Calculated properties

According to GGA-PBEsol, BaScLiSSe2 in Cmcm, orthorhombic (+2% biaxial strain parallel to (100)) has an energy relative to the unstrained cell of 5.886 meV/atom and a mean in-plane stress, positive in tension of 2.038 GPa.